Calculated properties

PBEsol run on Nb2WMo (Cmm2), (010) surface, 6.9 Å film (remark: doubtful: it includes the strain energy of another functional's geometry) finished: specific surface energy = 3.11 J/m²